formula & system & functional & remark & result \\
\hline
wurtzite zinc monoxide & S at the O position complexed with S at the O position, charge +2, atom: Zn with 2 O at 1.85 to 1.86 Å, 2 S at 2.38 Å and 1 Zn at 2.64 Å, 2.4 Å from the defect & r2SCAN ΔSCF & such values missed their lab check, which had only other elements & Zn 2p core-level shift relative to the perfect crystal 1.91 eV; initial-state component of the zinc 2p XPS chemical shift, referenced to the defect-free host 2.66 eV; final-state term of the Zn 2p CLS (referenced to the defect-free bulk) -0.75 eV \\
amorphous In-Ga-Zn-O (In:Ga:Zn = 4:2:3) & O atom (bonded to 1 Ga and 2 Zn; 3.41 Å from the defect) at an O vacancy holding two H (charge +2; as one H on metal and a hydroxyl; the missing O was bonded to 3 In; nearest metals In at 2.1 Å, In at 2.5 Å, Zn at 2.8 Å, In at 2.9 Å and Zn at 3.4 Å) & HSE06 on r2SCAN geometries & such values missed their lab check; a learned potential made the glass & ¹⁷O NMR quadrupolar coupling parameter C_Q 4.51 MHz \\
SiO$_{2}$(101) (α-cristobalite, single SiOH: 4.9 nm⁻²) & Hf atom (in C8H12HfNO2; bonded to N, 2 O and 5 C, and to O of the surface) of the adsorbed product of the step O-Hf(C5H5)(NMe2)2* + HCOOH → O-Hf(C5H5)(NMe2)(O2CH)* + HNMe2 (earlier: HfCp(NMe2)3 binds at O-H and loses NMe2 as HNMe2), coverage 0.61 per nm² & r2SCAN ΔSCF on r2SCAN+rVV10 geometries & not checked against measurements; the product may have lower forms; less sure for a transition metal in a compound & core-level shift (CLS) of Hf 4f7/2 referenced to Hf with 3 N and 5 C bonded neighbors in the isolated HfCp(NMe2)3 molecule 1.23 eV; initial-state part of the Hf 4f7/2 shift (relative to Hf bonded to 3 N and 5 C in gaseous HfCp(NMe2)3) 1.57 eV; final-state (screening) part of the Hf 4f7/2 shift (relative to Hf bonded to 3 N and 5 C in gaseous HfCp(NMe2)3) -0.34 eV \\
Ge in place of one Al atom in the top plane of the Al-terminated RuAl(100) surface & - & BEEF-vdW on rescaled rev-vdW-DF2 geometries & the same calculation in rev-vdW-DF2 missed its lab check on pure metals & substitution energy of Ge for Al relative to bulk Ge and bulk Al 0.54 eV; segregation energy E$_{seg}$ with respect to the same type of site at a depth of 5.8 Å (negative if this site is favoured) -0.04 eV \\
amorphous In-Ga-Zn-O (In:Ga:Zn = 5:1:3) & In atom (bonded to 5 O; to 6 O without the defect; 2.96 Å from the defect) at an O vacancy holding two H (charge 0; as two H on metals; the missing O was bonded to 3 In and 1 Zn; nearest metals In at 2.0 Å, In at 2.5 Å, Zn at 2.5 Å, In at 2.7 Å and In at 2.8 Å) & HSE06 on r2SCAN geometries & such values missed their lab check, which had only other elements; a learned potential made the glass; includes a lasting rearrangement of the glass & quadrupole coupling constant C_Q of ¹¹⁵In 326 MHz \\
beta-Ga2O3 (C2/m) containing 3.2×10²¹ thallium atoms per cubic centimeter in place of 8.33% of its gallium atoms & neutral impurity under periodic boundary conditions, site surrounded by 6 O, site-symmetry group m (Cs), cell held at the undoped r2SCAN lattice, without spin-orbit coupling & r2SCAN & not checked against measurements & mean energy of the Tl s level in the conduction band (above the valence band edge) 4.39 eV; bottom of the Tl s level in the conduction band (above the valence band edge) 3.88 eV; top of the Tl s level in the conduction band (above the valence band edge) 4.68 eV; filling of the Tl s level in the conduction band 0.0 %; share on Tl of the Tl s level in the conduction band 38 % \\
Ba- and Nb-codoped o-HfO$_{2}$ (Pca2₁), Ba at 3.12% and Nb at 6.25% of the cation sublattice & stress-free, one quasi-random Hf29Nb2BaO64 cell, single domain, axis 1 the long one and 3 along the polarization as counted from fluorite & PBEsol & not checked against measurements & stiffness tensor element c$_{44}$ 85 GPa; stiffness tensor element c$_{55}$ 85 GPa; stiffness tensor element c$_{66}$ 123 GPa \\
an isolated pair of neutral Ga and Ag atoms & lowest electronic state found, classical scattering by the repulsive part of the potential, by centre-of-mass energy & scalar-relativistic LDA & not checked against measurements & transport cross-section σ$_{tr}$ at E = 100 eV 4.36 Å²; transport cross-section σ$_{tr}$ at E = 300 eV 2.80 Å²; transport cross-section σ$_{tr}$ at E = 1000 eV 1.52 Å²; transport cross-section σ$_{tr}$ at E = 3000 eV 0.811 Å² \\
a shorted capacitor of tetragonal (P4mm) BaTiO3 (001) between Pt(001) electrodes & 17 cation planes thick, ending in TiO2, at -3% biaxial strain, fcc Pt strained to fit the film, abrupt single-domain model, planes counted from the interface that the polarization points away from & r2SCAN+rVV10 & not checked against measurements & average Bader charge of the cations in cation plane 13 2.27 e; average Bader charge of the cations in cation plane 14 1.56 e; average Bader charge of the cations in cation plane 15 2.27 e; average Bader charge of the cations in cation plane 16 1.55 e; average Bader charge of the cations in cation plane 17 2.12 e \\
unimolecular decomposition of IrF$_{3}$Cl(g) to IrF$_{2}$Cl(g) and F(g) & - & CCSD(T)//ωB97X-D3(BJ) & not checked against measurements & bond strength (BDE, 0 K) 3.41 eV \\
H-terminated Si(001)-(2×1) except at the reaction site & reaction SiH2Cl2(g) → SiH2Cl* + Cl* (dissociative adsorption) at the two atoms of one dimer (bare Si and bare Si), 2.36 nm² cell & transition-state theory on rev-vdW-DF2//r2SCAN+rVV10 & r2SCAN+rVV10 missed its lab check on barriers & log₁₀ of the first-order rate constant for reaction from the adsorbed state, in s⁻¹, at 800 °C 11.5; log₁₀ of the first-order rate constant for reaction from the adsorbed state, in s⁻¹, at 1000 °C 11.5 \\
an isolated pair of neutral As and Cd atoms & lowest electronic state found, relative to the separate atoms & scalar-relativistic Hartree-Fock & not checked against measurements & interaction potential at an internuclear distance of 0.3 Å 9685.8 eV; interaction potential at an internuclear distance of 0.35 Å 6505.5 eV; interaction potential at an internuclear distance of 0.4 Å 4592.9 eV; interaction potential at an internuclear distance of 0.45 Å 3267.5 eV; interaction potential at an internuclear distance of 0.5 Å 2325.7 eV; interaction potential at an internuclear distance of 0.6 Å 1273.4 eV \\